Q: What does RPBE + harmonic transition-state theory on rescaled r2SCAN geometries and vibrations give for interstitial helium diffusion in NTa2 (P-31m, #162) (in the fastest direction, within the (001) plane, under 1 bar of He, as if the solution stayed dilute and no compound formed) (remark: not checked against measurements; reaching this path from the most stable site may cost more)?
A: The common logarithm of the permeability coefficient in atoms per metre per second at 100 °C is -53.7, the common logarithm of the permeability coefficient in atoms per metre per second at 400 °C is -22.7 and the common logarithm of the permeability coefficient in atoms per metre per second at 800 °C is -8.3.

Task: estimate the binary-encounter-Bethe (BEB) theory on G0W0 levels//ωB97X-D3(BJ) result for gaseous InCl2(hmds) (name: (bis(trimethylsilyl)amido)dichloroindium) (remark: this method missed its lab check).
Answer: maximum total EI cross section 38.3 Å²

Q: What does RPBE on r2SCAN geometries give for Cd on Al's site in OsAl (Pm-3m) (rich limits set by the pure elements or spontaneous vacancies, ignoring other compounds) (remark: not checked against measurements)?
A: The heat of solution of bulk cadmium at the Os-rich limit is 2.67 eV and the heat of solution of bulk cadmium at the Al-rich limit is 3.39 eV.

Q: What does HISS give for Ti on Zn's site in zinc-blende ZnSe (F-43m) (net spin 0 μB at charge +2 and 1 μB at charge +1) (remark: such values missed their lab check)?
A: The emission FWHM at 0 K for electron capture in charge state +2 is 0.26 eV.

Q: What does r2SCAN+rVV10 give for the band of the Al-O stretch of OH bonded to two Al and Ru (2 modes per cell) at the reacting site after the step Ru(dmbd)(CO)3 → Ru(dmbd)(CO)2* + CO (dmbd = 2,3-dimethylbutadiene) on OH-terminated α-Al2O3(0001) with 15.3 bridging OH nm⁻² (1.4 nm² cell) (remark: such values missed their lab check in r2SCAN+rVV10; the product may have lower forms)?
A: The intensity-weighted band center in the harmonic approximation is 596 1/cm.

Task: estimate the binary-encounter-Bethe (BEB) theory on G0W0 levels//ωB97X-D3(BJ) result for gaseous InCl2(NMe3) (name: dichloro(trimethylamine)indium) (remark: not checked against measurements).
Answer: total electron-impact ionization cross section at 8 eV 0.00912 Å², total electron-impact ionization cross section at 10 eV 0.284 Å², total electron-impact ionization cross section at 12 eV 1.28 Å², total electron-impact ionization cross section at 15 eV 3.93 Å², total electron-impact ionization cross section at 20 eV 8.89 Å² and total electron-impact ionization cross section at 30 eV 15.9 Å²

Q: What does DD-r2SCAN give for Os_Al in AlN (net spin 3 μB at charge -2 and 2 μB at charge -3)?
A: The trap level Et − Ev (3−/2−) is 5.87 eV and the trap depth Ec − Et (3−/2−) is 0.77 eV.

Q: What does PBEsol at r2SCAN's lattice give for a N_P-H_i pair in GaP (charge -1, C2v symmetry, local vibrational mode: the highest of 6, an asymmetric Ga-H-Ga stretch) (remark: the cell may be too small)?
A: The harmonic frequency calculated in the 64-atom host supercell with one k-point is 1258 1/cm.

Task: estimate the ωB97X-D3(BJ) result for gaseous Ru(PF3)5 (name: pentakis(trifluorophosphine)ruthenium).
Answer: minimum Ru–P distance between central atom and ligand 2.200 Å, longest Ru(center)–P(ligand) distance 2.215 Å, min ∠P-Ru-P 90 ° and max. bond angle P-Ru-P 180 °

Q: What does DFT (r2SCAN) give for rhombohedral (R3m) InGaZnO4 in which 4% of the Ga is replaced by Si ([Si] = 4.9×10²⁰ cm⁻³) (crystal with Ga and Zn in separate layers, periodic array of neutral dopants, at the undoped r2SCAN lattice, no spin-orbit coupling) (remark: the same calculation in HSE06 missed its lab check)?
A: The Burstein–Moss shift of the undoped host at the same electron concentration in the rigid-band approximation is 0.794 eV, the optical effective mass for the same electron doping modeled by a rigid Fermi-level shift in the undoped host is 0.354 mₑ and the unscreened ħω_p (undoped host, rigid bands, same electron concentration) is 1.38 eV.

Q: What does hybrid DFT (HSE06) give for a B_Ga-Mn_Ga pair in GaN (in its lowest form at each charge) (remark: not checked against measurements)?
A: The lowest principal elastic dipole moment at charge 0 (positive sign: defect expands the lattice) is -20.0 eV, the intermediate eigenvalue of the elastic dipole tensor in charge state 0 (positive for lattice expansion) is -14.6 eV and the maximum eigenvalue of the elastic dipole tensor Pij for q = 0 (positive = expansive) is -11.5 eV.

Task: estimate the DD-RSH-CAM result for Cr_Ga in luzonite AlAs4Ga3 (P-43m, #215) (an ordered alloy) (remark: this method missed its lab check on levels).
Answer: emission FWHM at 300 K for electron capture in charge state 0 0.23 eV

Task: estimate the r2SCAN+rVV10//rev-vdW-DF2 result for the reaction Al(dmap)* → Al* + dmap* on Al-terminated θ-CuAl2(001) precovered with 2.7 dmap per nm² (1.83 nm² cell, dmap: 1-dimethylamino-2-propoxide) (remark: the same calculation in rev-vdW-DF2 missed its lab check on clean surfaces' barriers; the surface itself rearranges; the layer rearranges into a higher form than its reference, and a lower one may exist; the search may have missed a lower arrangement of the layer; only an estimate, as no saddle converged).
Answer: activation energy from the adsorbed reactant 0.82 eV

Task: estimate the HSE06 ΔSCF on r2SCAN+rVV10 geometries result for a C atom (bonded to 3 H and C; one of 4 alike) of intact adsorbed Si(OEt)4 on clean monoclinic ZrO2(-111) surface (coverage 0.75 per nm²) (remark: its lab check passed, but had no case like this).
Answer: BE(C 1s) relative to E_vac of the surface prior to adsorption (single-line experimental calibration) 290.28 eV

Task: estimate the r2SCAN+rVV10 result for C on S's site beside C on S's site across the layer in free-standing monolayer 2H-WS2 (remark: such values missed their lab check).
Answer: trap level Et − Ev (2−/−) 2.04 eV, trap depth Ec − Et (2−/−) -0.07 eV and absolute (-1/-2) transition level (vacuum level = 0) -3.91 eV

Q: What does ωB97X-D3(BJ) give for an intermediate formed when Ti(CH3)Cl3 undergoes gas-phase ligand exchange with Al(C2H5)3 to yield Ti(C2H5)Cl3 and Al(C2H5)2(CH3) (singlet, with both the old and the new bonds)?
A: The Al–C distance (bond formed in the reaction) is 2.02 Å and the MBO(Al–C) for the bond formed during the reaction is 0.73.

Q: What does r2SCAN on r2SCAN+rVV10 geometries give for a surface O atom (bonded to 2 Ga, and to Ta of the adsorbate; 1.5 Å below the adsorbate-free surface's top heavy atom) beside the adsorbed product of the step O-Ta(NtBu)(NEt2)2* + H2O → O-Ta(NtBu)(NEt2)(OH)* + HNEt2 (earlier: Ta(NtBu)(NEt2)3 binds at O-H and loses NEt2 as HNEt2) on amorphous InGaZnO4 with 6.9 OH per nm² (coverage 0.86 per nm²) (remark: one small patch, and a learned potential made the glass; the surface is metastable, as it has a lower form; the product may have lower forms)?
A: The net Bader charge of the oxygen atom in the ground state is -1.30 e and the Q_Bader of O (final state, incl. core-hole charge) is -0.79 e.

Task: estimate the rev-vdW-DF2 result for SiHF3 adsorbed on Si-terminated ZrSi2(021) (axes c < a < b).
Answer: ZPE change on adsorption 0.02 eV, net QTAIM charge on the adsorbate -0.06 e, adsorption-induced work function shift Δφ for a surface area of 0.92 nm² per adsorbate 0.08 eV and wavenumber of the stiffest harmonic adsorbate mode 2299 1/cm

Q: What does LAK on r2SCAN geometries give for an O atom (bonded to 4 In; 3.37 Å from the defect) at an O vacancy with one H 2.6 Å away (charge -1; as H on metal; the missing O was bonded to 2 In and 1 Ga; the metals nearest to the vacant site are In at 1.4 Å, In at 1.9 Å, Ga at 2.2 Å, In at 3.4 Å and In at 3.4 Å) in amorphous In-Ga-O with In:Ga = 2:1 (remark: such values missed their lab check; a learned potential made the glass; metals trap two of the electrons, and in HSE06 such forms are almost never as stable as charge +1)?
A: The ¹⁷O quadrupolar coupling constant C_Q is 1.90 MHz.

Task: estimate the HSE06 on r2SCAN geometries result for an O atom (bonded to 3 In at 2.08 to 2.10 Å) (the lower in coupling of 2 such) in amorphous In-Zn oxide (In:Zn = 5:1) (defect-free, quenched sample 3) (remark: such values missed their lab check; a learned potential made the glass; the sign means little, as η is near 1).
Answer: ¹⁷O quadrupolar coupling constant C_Q 5.47 MHz

Task: estimate the r2SCAN+rVV10 result for a bilayer of H-MoSTe (S-Mo-Te from the bottom) on H-MoSTe (Te-Mo-S from the bottom) midway between AbA BcB and AbA CaC stacking (sites lettered from the bottom, anions in capitals) (remark: not checked against measurements).
Answer: relative stacking energy (AbA BcB set to zero) 17.85 meV per unit cell and vertical distance between the nearest atomic planes of adjacent layers 3.102 Å

Task: estimate the r2SCAN-D4//ωB97X-D3(BJ) result for the gas-phase ion-pair formation e⁻ + SbMe2(NEtMe) → SbMe(NEtMe)⁺ + CH3⁻ + e⁻ (remark: not checked against measurements).
Answer: thermochemical threshold at 0 K 8.60 eV

Task: estimate the binary-encounter-Bethe (BEB) theory on G0W0 levels//ωB97X-D3(BJ) result for gaseous VCl3I (name: trichloroiodovanadium) (remark: not checked against measurements).
Answer: total electron-impact ionization cross section at 70 eV 18.5 Å², total electron-impact ionization cross section at 100 eV 17.7 Å², total electron-impact ionization cross section at 200 eV 13.7 Å², total electron-impact ionization cross section at 500 eV 7.90 Å² and total electron-impact ionization cross section at 1000 eV 4.75 Å²

Q: What does DFT-PBEsol give for diffusion of the interstitial B along the coincidence interface of tetragonal MoSi2(110) with N-terminated TiN(111) (matched at 4:9 surface cells, rotated by 0.1°, TiN strained by 0.9% and 0.6%) (remark: the same calculation in r2SCAN missed its lab check; an idealized interface; some host atoms leave their sites in the lowest form)?
A: The migration barrier along [-111] is 2.59 eV, the Em in the plane, perpendicular to [-111] is 2.59 eV, the lowest-direction migration energy relative to bulk is 0.64 eV and the migration barrier in the easiest direction minus the bulk's, plus the segregation energy is -1.99 eV.